Crystal; Space group; experimental value; Method; Unit-cell edge length a [Å]; Cell length c [Å]
K2Cs; P63/mmc; a = 9.07, c = 14.76 Å (C14 Laves (MgZn2 type)); r2SCAN; 9.231; 15.074